DFT results

1. Ca3Ga2P4 [C2/c, #15]: DFT-PBEsol reciprocal of the direction-averaged inverse hole effective mass 0.277 m₀
2. Be2MgZnGe4N8 [Pm, #6]: DFT-HSE06 reciprocal of the direction-averaged inverse hole effective mass 0.851 m₀, ΔH_mix relative to BeZnGe2N4 (Ama2) and BeMgGe2N4 (Ama2) 0.087 meV/atom
3. W2S2SeTe [Cm, #8], isolated sheet, 1-layer: MS-B86bl reciprocal of the direction-averaged inverse hole effective mass 0.444 m₀
4. La2ZnPtO6 [R-3, #148]: vdW-DF3-opt1 reciprocal of the direction-averaged inverse hole effective mass 1.842 m₀
5. Cu2C2N2SeS [Pm]: DFT-PBEsol reciprocal of the direction-averaged inverse hole effective mass 0.545 m₀, ΔH_mix relative to CuCNS (R3m) and CuCNSe (R3m) 1.436 meV/atom
6. PdN2O6 [P21/c, #14]: DFT (LDA) (remark: doubtful) reciprocal of the direction-averaged inverse hole effective mass 3.320 m₀
7. Cs4Mg2Cd2Sb3As [Fmm2, #42]: DFT-r2SCAN reciprocal of the direction-averaged inverse hole effective mass 0.447 m₀, shear modulus (VRH average) 11.99 GPa, E_Hill 29.81 GPa, ΔH_mix relative to Cs2MgCdAs2 (P-4m2) and Cs2MgCdSb2 (P-4m2) 7.673 meV/atom, Poisson's ratio (Voigt–Reuss–Hill average) 0.243, speed of sound (longitudinal, polycrystalline) 2.700 km/s
8. Rb2TiBr4Cl2 [I4/mmm, #139]: DFT-r2SCAN (remark: doubtful) reciprocal of the direction-averaged inverse hole effective mass 1.113 m₀
9. Ba2SrCaSe3S [Pm, #6]: DFT-PBEsol reciprocal of the direction-averaged inverse hole effective mass 0.478 m₀, shear modulus (VRH average) 26.83 GPa, E_Hill 67.25 GPa, highest zone-center phonon frequency of the computed cell 201.1 cm⁻¹, ΔH_mix relative to Ba2SrCaSe4 (P2/m) and Ba2SrCaS4 (P2/m) 3.081 meV/atom, Poisson's ratio (Voigt–Reuss–Hill average) 0.253
10. K2AgAuSeS [Cm]: HISS reciprocal of the direction-averaged inverse hole effective mass 0.776 m₀, ΔH_mix relative to K2AgAuS2 (P-6m2) and K2AgAuSe2 (P-6m2) 3.639 meV/atom
11. Ac2S2Te [P-3m1, #164]: DFT-r2SCAN reciprocal of the direction-averaged inverse hole effective mass 0.553 m₀
12. Sr2InGa3O8 [R-3m, #166]: DFT-PBEsol reciprocal of the direction-averaged inverse hole effective mass 3.957 m₀, shear modulus (VRH average) 29.63 GPa, E_Hill 82.96 GPa, highest zone-center phonon frequency of the computed cell 655.0 cm⁻¹, ΔH_mix relative to SrIn2O4 (Fd-3m) and SrGa2O4 (Fd-3m) 4.222 meV/atom, Poisson's ratio (Voigt–Reuss–Hill average) 0.400